DFT results

Q: What does r2SCAN+rVV10 give for a sheet of AlGeTe3 in Cmc21 (2 layers)?
A: The vacuum work function is 5.25 eV.

Task: estimate the DFT-PBEsol result for Hf₆ZnSn₂ (101̄0) in P6̄2m, #189 (13.2 Å thick).
Answer: vacuum work function 4.11 eV

Q: What does N12 give for BaGa₃Al (100) in I4mm, #107 (9.1 Å thick)?
A: The vacuum work function is 3.16 eV.

Task: estimate the DFT-r2SCAN result for SrMgPdGe₂ (100) in I4̄m2, #119 (6.4 Å thick).
Answer: vacuum work function 3.67 eV

Task: estimate the BLYP result for ordered ZrIn₀.₅Al₀.₅ (100) in I4̄m2, #119 (6.2 Å thick).
Answer: vacuum work function 3.41 eV

Task: estimate the DFT-PBEsol result for RuB (110) in I4₁md, #109 (9.0 Å thick).
Answer: vacuum work function 4.36 eV

Task: estimate the rVV10 result for a freestanding sheet of NbTe₂ in P6₃/mmc, #194 (number of layers: 2) (remark: doubtful).
Answer: vacuum work function 5.26 eV

Q: What does HISS give for Ti₆CuTe₂ (101̄0) in P6̄2m, #189 (12.2 Å thick)?
A: The vacuum work function is 3.78 eV.